Computed values

r²SCAN+rVV10 on r²SCAN geometries predicts that one impact of a neutral 25 eV Ar atom on bare amorphous InGaZnO4 (incident along the normal, aimed at a point 0.1 Å from the middle of the widest gap between the top atoms, on a line that passes 1.13 Å from O 1.8 Å below the top and 1.83 Å from Zn 2.4 Å below the top, slab at 0 K, at the moment of the greatest force on the projectile) (remark: not checked against measurements; one trajectory, not a mean; a learned potential made the glass) has a potential energy V (zero for the slab at rest with the projectile far away) of 13.41 eV.
r²SCAN ΔSCF on r²SCAN+rVV10 geometries gives a Sn atom (in C6H18N3Sn; bonded to 3 N, and to Ge of the surface) of the adsorbed product of the step Sn(NMe2)4 → Sn(NMe2)3* + NMe2* on adsorbate-free Ge(100) with buckled Ge-Ge dimers in a p(2×2) arrangement (adsorbed at a surface density of 0.78 × 10¹⁴ per cm²) (remark: not checked against measurements; the product may have lower forms; less sure, as electrons probably drifted into a level that the hole pulls down) a core-level Sn 3d5/2 binding-energy shift relative to Sn bonded to 4 N in gaseous Sn(NMe2)4 of 0.06 eV and a final-state (screening) part of the Sn 3d5/2 shift (relative to Sn bonded to 4 N in gaseous Sn(NMe2)4) of -2.20 eV.
binary-encounter-Bethe (BEB) theory on G0W0 levels//ωB97X-D3(BJ) gives gaseous CrOBr (name: bromooxochromium) (remark: not checked against measurements) a k$_{ion}$ (Maxwellian electrons, k$_{BT}$ = 2 eV) of 2.5e-16 m³/s, a k$_{ion}$ (Maxwellian electrons, k$_{BT}$ = 3 eV) of 2.1e-15 m³/s, a k$_{ion}$ (Maxwellian electrons, k$_{BT}$ = 5 eV) of 1.3e-14 m³/s and a k$_{ion}$ (Maxwellian electrons, k$_{BT}$ = 10 eV) of 6.7e-14 m³/s.
DFT (r2SCAN) gives N on S's site next to Nb on W's site in 2H-WS2 (space group P63/mmc) (2H polytype, at the measured lattice, charge 0, Cs symmetry) an interatomic distance d_N–W from the defect N, averaged over 2 adjacent W atoms of 1.987 angstrom and a net integrated spin magnetization of 0 Bohr magnetons.
LAK on r²SCAN geometries gives Se-doped InAlP$_{2}$ (P4̅m2), 6.25% Se_P, 1.4×10²¹ cm⁻³ (ordered alloy phase, periodic dopants in the neutral charge state, undoped r2SCAN lattice vectors, spin-orbit effects omitted) (remark: not checked against measurements) a Fermi velocity relative to that of the undoped band, corrected for supercell zone folding of 1.02, an unfolded-band spectral weight at k$_{F}$ of 94 %, a Se-projected weight of the band at E$_{F}$ of 3.4 % and a percentage contribution of the replaced atom to the undoped band at the Fermi level of 2.2 %.
HSE06 on r²SCAN+rVV10 geometries predicts that anatase-type TiO$_{2}$ with Ti-site co-doping by 2 Ga and 1 Mo per 16 formula units (most stable of the configurations tested, unstressed) (remark: the same calculation in r2SCAN+rVV10 missed its lab check; these methods wrongly put other TiO2 phases below rutile) has a ΔE vs. rutile of -57.0 meV per formula unit.
LAK on r²SCAN geometries gives a Ga atom (bonded to 4 O; 3.98 Å from the defect) at an O vacancy (charge +2; the missing O was bonded to 1 In and 3 Zn; nearest metals Zn at 1.8 Å, Zn at 2.0 Å, Zn at 2.2 Å, In at 2.4 Å and Ga at 3.5 Å) in amorphous In-Ga-Zn oxide (In:Ga:Zn = 1:1:4) (remark: such values missed their lab check; a learned potential made the glass) a ⁷¹Ga quadrupole coupling constant (C_Q) of -12.2 MHz.
LAK on r²SCAN geometries predicts that an In atom (bonded to 6 O; 2.31 Å from the defect) at an O vacancy (charge +2; the missing O was bonded to 4 In; nearest metals In at 2.0 Å, In at 2.3 Å, In at 2.5 Å, In at 2.6 Å and In at 3.1 Å) in amorphous In-Ga-Zn-O (In:Ga:Zn = 4:1:1) (remark: such values missed their lab check, which had only other elements; a learned potential made the glass; includes a lasting rearrangement of the glass) has a nuclear quadrupole interaction constant C_Q(¹¹⁵In) of 183 MHz.
DFT (r2SCAN) predicts that interstitial oxygen near the interface between amorphous HfO$_{2}$ and the underlying amorphous In$_{2}$O$_{3}$ (at a depth of 0.3 Å in amorphous HfO$_{2}$ from interface 2, bonded to 1 Hf + 2 O for q = +2 and to 3 Hf for q = -2) (remark: one site in one model; the glass itself may hold the carrier; includes a wider rearrangement of the stack; its depth differs with its charge; the same calculation in HSE06 missed its lab check) has a (0/-2) charge transition level above the VBM of amorphous In$_{2}$O$_{3}$ of 1.08 eV.
harmonic transition-state theory on RPBE//rev-vdW-DF2 predicts that the reaction RhH(CO)4* → RhH(CO)3* + CO* on Rh(111) precovered with 7.9 O per nm² (1.01 nm² cell) (remark: a ligand is bound by another atom than usual; the layer rearranges into a higher form than its reference, and a lower one may exist; an adsorbed state may be short-lived; it may split as it lands; the search may have missed a lower arrangement of the layer; no saddle, and the path may rise further; may be too fast, as any rise to the separated fragments isn't counted; the reactant is unbound in this method, so this means little) has a log₁₀ of the forward rate constant k$_{f}$ (s⁻¹) at 200 °C of 12.3, a log₁₀ of the forward rate constant k$_{f}$ (s⁻¹) at 300 °C of 12.5 and a log₁₀ of the forward rate constant k$_{f}$ (s⁻¹) at 400 °C of 12.6.
PBEsol on r²SCAN geometries gives an extra La atom in amorphous Ta36Si14N50 (relaxed from the largest voids, mean over sites) (remark: the same calculation in r2SCAN missed its lab check; a learned potential made the glass; other atoms move most in some hops; the glass settled further at some sites; an estimate, as the glass settled further at some sites; single hops understate the barrier to diffusion) a solution energy at the easiest hop's saddle against bulk La of 1.22 eV.
DFT (PBEsol) gives the band of the Si-O stretch of O bonded to Hf and Si (mixed with the Hf-O stretch of O bonded to Hf and Si; one mode per cell) at the reacting site before the step Hf-O-H* + GaMe3 → Hf-O-GaMe2* + CH4 (earlier: HfCl4 binds at O-H and loses Cl as HCl, then H2O replaces the grafted group's Cl with OH, releasing HCl (three times)) on α-cristobalite SiO2(101) with 4.9 single silanols per nm² (1.6 nm² cell) (remark: not checked against measurements; rough, from few k-points) an I$_{IR}$ per cell (in-plane, x + y) of 33 km/mol.